{"compound": "monoclinic K2SnAsH", "space_group": "P2_1/m, no. 11", "method": "r2SCAN+rVV10 shifted to the HSE06 gap", "refractive index (589 nm, 46° from c)": 2.36, "principal refractive index at 589 nm (33° from a)": 2.80, "index of refraction for b-polarized light (589 nm)": 3.48}
{"compound": "triclinic Li4MnF7", "space_group": "P-1, no. 2", "method": "HSE", "magnitude of the largest Mn magnetic moment within atomic spheres [μ_B]": 3.28}